{"formula": "perovskite SrZrO3 with 1 Zn for Zr and 1 O vacancy in 8 formula units", "case": "lowest arrangement found, stress-free, space group P1, pseudocubic axes a ≤ b ≤ c", "xc": "PBEsol on r2SCAN+rVV10 geometries", "remark": "not checked against measurements", "average BEC of Sr along a [e]": 2.53, "bb component of the Born effective charge tensor averaged over Sr sites [e]": 2.45, "average Born effective charge of Sr along the c axis [e]": 2.50, "average BEC of Zr along a [e]": 5.51, "bb component of the Born effective charge tensor averaged over Zr sites [e]": 5.73, "average Born effective charge of Zr along the c axis [e]": 5.71}